DFT results

* In2Ga3ScN6 (Pm): MACE-MPA-0 (machine-learned potential) volume 13.6 Å³ per atom
* GaAl4P5 (Imm2), neutral Ga-on-P antisite (next to 4 Al), 30-atom cell: HSEsol (remark: doubtful: the moment doesn't fit the electron count, so bands are partly filled on this k-mesh) calculated widest gap near the Fermi level 0.662 eV, calculated gap between filled and empty levels 0.000 eV, net spin moment of the cell 1.499 μB, largest spin moment on one atom 0.289 μB
* Mg2CdHg3Te6 (C2): PBEsol formation energy -0.40 eV per atom
* 4H-germanium, neutral V_Ge center (site 1 of 2), supercell size: 32 atoms: rSCAN net spin moment of the cell 0.001 μB, largest spin moment on one atom 0.000 μB
* CuCo4AlSe8 (F-43m): SevenNet-l3i5 (machine-learned potential) bulk modulus 84 GPa
* SnGe2 (P-3m1), neutral Sn_Ge center (next to 4 Ge), supercell size: 24 atoms: PBEsol mean outward shift of the defect site's first shell of neighbours 0.110 Å, largest shift of a host atom 0.145 Å
* HfTiGe2O8 (P-1): SCAN formation energy -2.69 eV per atom
* ordered Hf0.5Zr0.5As2 (100) surface (Pmn21), 7.3 Å slab: vdW-DF-C09 work function 4.43 eV
* CaZn2AsSb (11-20) surface (P3m1), 8.5 Å slab: MACE-MPA-0 (machine-learned potential) surface energy 0.53 J/m²
* β-GaAlO3 (C2/m), (100) surface, 11.9 Å film: PBE electron affinity 4.01 eV
* ordered CdSe0.5Te0.5 (P3m1), neutral V_Cd center (site 2 of 6), supercell size: 36 atoms: PBEsol (remark: doubtful) net spin moment of the cell 0.207 μB, largest spin moment on one atom 0.056 μB
* LaFe2P2 (I4/mmm), (101) surface, 10.7 Å film: PBE (remark: doubtful) surface energy 1.64 J/m²